Ta3VC4 in Cmmm by DFT-PBEsol -> ρ 12.68 g/cm3, average nearest-neighbor distance 2.176 Å